Simulation summary

At the r2SCAN+rVV10 level, rhombohedral Br6 Ga2 Sr1 (R3, no. 146) shows an atomic volume of 33.5 Å³/atom.
According to r2SCAN+U, triclinic Mn1 O8 P2 Sr1 Zn1 (P-1, no. 2) has a maximum spin moment within an atomic sphere of 4.17 Bohr magnetons.
At the r2SCAN level, orthorhombic Ba1 Tl3 (Cmcm, no. 63) shows a ⟨V$_{Bader}$⟩(Ba) of 30.2 Å3 and a ⟨V$_{Bader}$⟩(Tl) of 33.9 Å3.
According to r2SCAN+U shifted to the HSE06 gap, cubic O3 Tl1 U1 (Pm-3m, no. 221) has a static index of refraction (electronic only) of 2.28, a high-frequency dielectric constant of 5.21, a n(589 nm) of 2.35, an Abbe no. of 25, an E$_{onset}$ (direct absorption, α = 1/μm) of 4.69 eV and a calculated excess of the optical onset over the energy gap of 1.10 eV.
According to r2SCAN, tetragonal Ag4 Rh1 Y5 (P4/mmm, no. 123) has a mean atoms-in-molecules (AIM) charge on Y of 1.60 e, a mean atoms-in-molecules (AIM) charge on Rh of -1.87 e and a mean atoms-in-molecules (AIM) charge on Ag of -1.53 e.
At the r2SCAN+rVV10 level, monoclinic Br4 Ga1 Tl1 Zn1 (P2$_1$/m, no. 11) shows a calculated direct band gap of 3.29 eV and a calculated band gap in the presence of spin-orbit coupling of 3.09 eV.
At the r2SCAN level, rhombohedral In1 O2 Tl1 (R-3m, no. 166) shows a hole effective mass in the ab plane of 0.88 m_0 and a m$_h$* along c of 0.49 m_0.
At the r2SCAN+rVV10 shifted to the HSE06 gap level, UIBrF (R3m) shows a refractive index at 589 nm (E ⊥ c) of 2.19 and a refractive index for 589 nm light polarised parallel to the c-axis of 2.10.
At the r2SCAN level, tetragonal Ga5 Nb2 (P4/mbm, no. 127) shows a plasma frequency of 3.14 eV, a √⟨v_F²⟩ of 4.22 ×10⁵ m/s, a figure of merit ρ$_{0λ}$ of 22.1 ×10⁻¹⁶ Ω m², a minimum plasma frequency of 2.97 eV, an ω$_p$,max of 3.46 eV and a resistivity–mean free path product along the best axis of 20.5 ×10⁻¹⁶ Ω m².
At the r2SCAN level, the 155Gd Mössbauer spectrum of monoclinic Cr1 Gd1 O6 Ru1 (Cc, no. 9) shows a δ(Gd) relative to the SmPd$_3$ source of 0.54 mm/s, an electric quadrupole interaction parameter eQV_zz for gadolinium of -3.33 mm/s and an electric field gradient V$_{zz}$ at Gd of -7.56 ×10²¹ V/m².
At the r2SCAN level, tetragonal ordered Ta$_{2.5}$Nb$_{0.5}$Rh (P-4m2, no. 115) shows a Ta 5d contribution to N(E$_F$) in states per eV per Ta atom of 0.36, a Nb 4d contribution to N(E$_F$) in states per eV per Nb atom of 0.44 and a Rh 4d contribution to N(E$_F$) in states per eV per Rh atom of 0.30.
According to r2SCAN+rVV10, tetragonal Al2 Mg1 Te4 (I-42m, no. 121) has a mean atoms-in-molecules (AIM) charge on Mg of 1.59 e, a mean atoms-in-molecules (AIM) charge on Al of 1.98 e and a mean atoms-in-molecules (AIM) charge on Te of -1.39 e.
At the r2SCAN+rVV10 level, monoclinic C$_4$H$_6$ClN$_3$Zn (P2$_1$/c, no. 14) shows a hole DOS effective mass of 10 m_0, a hole effective density of states (Nv) at 300 K of 8.4e+20 per cm³ and an energy offset between the first and second valence bands of 0.00 eV.
At the r2SCAN level, ZrP5 (P21/m) shows a plasma frequency of 1.62 eV, a √⟨v_F²⟩ of 2.65 ×10⁵ m/s, a figure of merit ρ$_{0λ}$ of 59.1 ×10⁻¹⁶ Ω m², a minimum plasma frequency of 1.32 eV, an ω$_p$,max of 1.86 eV and a resistivity–mean free path product along the best axis of 48.4 ×10⁻¹⁶ Ω m².
According to r2SCAN+rVV10, cubic Cl6 Cs2 Li1 Sb1 (Fm-3m, no. 225) has a calculated energy band gap of 3.23 eV.
According to r2SCAN+rVV10, orthorhombic Ba1 Te3 Ti1 (C222$_1$, no. 20) has an atomic volume of 31.8 Å³/atom.